Computed values

When RbAuNpTe₃ (Cmcm) is calculated with r2SCAN+rVV10 shifted to the HSE06 gap, the na(589 nm) is 3.34, the refractive index along the b axis at 589 nm is 2.80 and the c-axis refractive index at 589 nm is 3.14.